DFT results

PBEsol run on rhombohedral Ba₂SrMn₂O₈ (space group R3̄m, No. 166) finished: maximum atom-resolved spin moment = 1.436 Bohr magnetons